When TiTaC [R3m, No. 160] is calculated with SevenNet-0 (machine-learned potential), the E_form is -0.70 eV/atom.

When AlCoNi [P3m1, No. 156] is calculated with GGA-PBE, the E_form is -0.24 eV/atom.

We ran MACE-MPA-0 (machine-learned potential) on CaCdO2 [P4/mmm, No. 123] and found that its volume per atom is 14.6 Å³ per atom.

We ran optB88-vdW on W2Se3S [Cm, No. 8] (+3% biaxial strain in the (100) plane, other dimensions held) and found that its m_h* (harmonic average over directions) is 0.761 m_e, its strain energy is 26.09 meV/atom and its ⟨σ_∥⟩ (tension positive) is 6.339 GPa.

We ran GGA-PBEsol on MnCoNi6 [Pmm2, No. 25] (+1% uniaxial strain along [010]) and found that its net magnetization is 1.05 Bohr magnetons per atom.

When a sheet of MoSeTe is calculated with DFT-LDA, the electron effective mass m* is 0.60 m_e.

When MnFeCo2Ni4 [Pmm2, No. 25] (+1% uniaxial strain along [001]) is calculated with GGA-PBEsol, the calculated band gap is 0.00 eV.

We ran AM05 on Pb3ZrNb2O9 [Cmmm, No. 65] and found that its electronic density of states near the Fermi level (within about 0.4 eV) is 0.317 states/eV per atom.